Computed values

RPBE//r2SCAN+rVV10 predicts that the reaction AlBr* + F* + HBr(g) → AlBr2* + HF(g) at a top Al atom (originally bonded to 5 F) on (11$\bar{2}$0)-oriented α-AlF$_{3}$ (1.39 nm² supercell) (remark: not checked against measurements; a state may be metastable) has a ΔE$_{uptake}$ of the ligand of 1.05 eV.

HSE06 ΔSCF on r2SCAN geometries gives a Zn atom (neighbours O at 1.96, 1.99, 2.04 and 2.04 Å; nearest metal Ga at 2.66 Å; 2.51 Å from the defect) at interstitial H (charge +1; as a hydroxyl; nearest metals Ga at 2.3 Å, Ga at 2.4 Å, Zn at 2.5 Å, Zn at 2.6 Å and Ga at 3.1 Å) in In-Ga-Zn oxide (amorphous, 1:4:1 metal atomic ratio) (remark: not checked against measurements; a learned potential made the glass; without the cell's charged background, about 0.2 eV higher per unit of positive charge) a core-electron binding energy shift ΔCEBE of Zn 2p from the Zn mean in the defect-free film of 0.06 eV.

rev-vdW-DF2 gives the band of the bend of OH bonded to Si (mixed with the Si-O stretch of OH bonded to Si; the higher in wavenumber of 2 such; 2 modes per cell) at the reacting site after the step Hf-O-H* + HfCl4 → Hf-O-HfCl3* + HCl (earlier: HfCl4 binds at O-H and loses Cl as HCl, then H2O replaces the grafted group's Cl with OH, releasing HCl (three times)) on (101) surface of α-cristobalite SiO$_{2}$ with 4.9 Q³ silanols/nm² (1.6 nm² surface cell) (remark: not checked against measurements; the product may have lower forms) an infrared intensity per cell for polarization perpendicular to the surface of 250 km/mol.

B2GP-PLYP-D3(BJ)//ωB97X-D3(BJ) gives dissociative ionization of gas-phase InCl$_{2}$(hmds) via e⁻ + InCl$_{2}$(hmds) → InCl$_{2}$ + hmds⁺ (rearranged isomer) + 2 e⁻ (hmds: bis(trimethylsilyl)amido) (remark: not checked against measurements) a thermodynamic energy threshold E$_{thr}$ at 0 K of 9.02 eV.

r2SCAN+rVV10//rev-vdW-DF2 gives CHCOH/RuAl(110) with mixed Al/Ru termination (remark: the same calculation in rev-vdW-DF2 missed its lab check on binding energies; the slab's lower magnetic state isn't used) a G$_{ads}$ (harmonic), 10 Pa, 200 °C of -2.35 eV, a G$_{ads}$ (harmonic), 10 Pa, 300 °C of -2.07 eV and a G$_{ads}$ (harmonic), 10 Pa, 400 °C of -1.79 eV.

r2SCAN meta-GGA gives Ca-doped polar orthorhombic Hf$_{0.5}$Zr$_{0.5}$O$_{2}$ (Pca2₁) with Ca on 6.25% of cation sites and charge-compensating vacancies on 3.12% of O sites ((001) film, -2% biaxial strain, one Hf$_{15}$Zr$_{15}$Ca$_{2}$O$_{62}$ SQS, lowest-barrier unconstrained switching path found, 32 f.u.) (remark: not checked against measurements; the path passes a structure below both polar states) a polarization switching barrier of 18.2 meV per formula unit.

r2SCAN with semicore states gives an In atom (bonded to 6 O at 2.12 to 2.26 Å) in amorphous In-Zn oxide (In:Zn = 1:2) (defect-free, quenched sample 7) (remark: such values missed their lab check, which had only other elements; a learned potential made the glass) a C_Q(¹¹⁵In) of -183 MHz.

r2SCAN+rVV10 predicts that the band of the scissor of NH2 bonded to Hf and Si (3 modes per cell) at the reacting site after the step N-HfCl3* + N2H4 → N-HfCl2(NHNH2)* + HCl (earlier: HfCl4 binds at N-H and loses Cl as HCl) on β-Si3N4(0001) with 6.0 NH2 and 6.0 NH per nm² (1.5 nm² cell) (remark: not checked against measurements; the product may have lower forms) has an infrared intensity per cell for polarization perpendicular to the surface of 39 km/mol.

HSE06-D3(BJ)//r2SCAN+rVV10 with a CCSD(T) cluster correction predicts that the etch step (*Si)(*SiH)2SiF + HF(g) + NH3(g) → (*SiH)2SiF2 + *SiH + NH3(g) (HF breaking the Si-Si back bond, with NH3 as the proton's relay) on Si(110), with one H on each top Si atom (1.25 nm² cell) (remark: r2SCAN+rVV10 missed its lab check on barriers; the saddle may be that of another motion) has an E$_{a}$ (from the adsorbed state) of 1.26 eV, a transition-state energy minus the sum of the isolated reactant energies of 0.44 eV, a reverse activation energy relative to the adsorbed products of 1.57 eV and an overall energy barrier (largest increase from any state to a subsequent one, including desorption) of 1.26 eV.

transition-state theory on rev-vdW-DF2//r2SCAN+rVV10 predicts that the ligand transfer O* + SiF4 → O-SiF3* + F*, which hands F to a top In atom (originally bonded to 5 O) on adsorbate-free In$_{2}$O$_{3}$(111) (bixbyite) (1.78 nm² supercell) (remark: not checked against measurements; a higher saddle may lie on the way; the ligand ends on another atom; the saddle covers only a later part of the step) has a log10 of the kinetic constant in s⁻¹ for the adsorbed molecule passing over the barrier at 150 °C of 8.4, a log10 of the kinetic constant in s⁻¹ for the adsorbed molecule passing over the barrier at 250 °C of 9.4 and a log10 of the kinetic constant in s⁻¹ for the adsorbed molecule passing over the barrier at 350 °C of 10.0.

PBEsol on HSE06 geometries predicts that an Os$_\text{Ti}$ center in rutile (titania) (charge +3, spin 1/2, about D2h symmetry, nucleus: Ti with 6 O at 1.85 to 2.07 Å, 3.07 Å from the atom with the most spin, mean of 2 alike) (remark: hardly checked against measurements for such a metal) has an A$_{iso}$(⁴⁷Ti) of -13.0 MHz and a ⁴⁷Ti anisotropic hyperfine coupling b (A∥ = a + 2b) of -1.82 MHz.

HSE06 (relaxed in HSE06) + transition-state theory with r2SCAN prefactors gives V_O in amorphous In-Ga-Zn-O (In:Ga:Zn = 3:2:1 at. ratio) (independent structural model 1 with 174 atoms) (remark: a learned potential made the glass; not checked against measurements) a log10 defect diffusivity (cm²/s), 100 °C, E$_{F}$ at conduction band minimum, trapping at q = 0 of -20.1.

r2SCAN + T-matrix and Boltzmann transport gives an I$_\text{C}$ center in 3C-carborundum (defects of charge +1, ignoring scattering from mobile carriers) (remark: this method missed its lab check on dopants that give free carriers; the defect's scattering is probably a little low; may not be converged in the phonon mesh) a defect density threshold for 10% suppression of κ$_{ph}$ at T = 300 K of 2.7e+18 per cm³ and a defect density threshold for 50% suppression of κ$_{ph}$ at T = 300 K of 4.5e+19 per cm³.

TASK predicts that Hf on In's site near the interface of amorphous HfO2 on amorphous In3GaZn2O8 (1.5 Å into the amorphous In3GaZn2O8 from interface 1, at a site bonded to 5 O) (remark: one site in one model; shallow levels aren't counted) has a stable defect charge from VBM to CBM of amorphous In$_{3}$GaZn$_{2}$O$_{8}$ of 1 e.

LDA on rescaled PBEsol geometries gives the (111) surface, terminated by titanium atoms, of cubic titanium mononitride (TiN) (Fm$\bar{3}$m) (non-reconstructed) (remark: not checked against measurements) a workfunction of 4.8 eV.

LAK on r2SCAN geometries gives an O atom (bonded to 1 Ga and 2 Zn at 1.84 to 1.92 Å) in amorphous Ga-Zn oxide (Ga:Zn = 1:1) (defect-free, quenched sample 6) (remark: such values missed their lab check; a learned potential made the glass) an electric quadrupole coupling constant C_Q of the O-17 nucleus of 4.84 MHz.